Calculated properties

| crystal | symmetry | case | theory | result |
|---|---|---|---|---|
| ordered HgSe0.5Te0.5 | R3m | +3% biaxial strain in the (11-20) plane | PBEsol | E(ε) − E(0) 12.13 meV/atom; average in-plane stress (tensile positive) 2.055 GPa |
| In4GaP3As2 | R3m | +3% uniaxial strain along [11-20] | MACE-MPA-0 (machine-learned potential) | E(ε) − E(0) 4.947 meV/atom; longitudinal stress in uniaxial tension (+) or compression (−) 1.966 GPa |
| AlBAsSb | Pmm2 | -0.5% biaxial strain in the (001) plane | PET-MAD-S 1.6 (machine-learned potential) | E(ε) − E(0) 0.407 meV/atom; average in-plane stress (tensile positive) -0.637 GPa |
| Mg2Cd2ZnTe5 | R3m | +3.38% shear strain between [0001] and [1-100] | PBEsol | E(ε) − E(0) 1.341 meV/atom; stress in shear 0.388 GPa |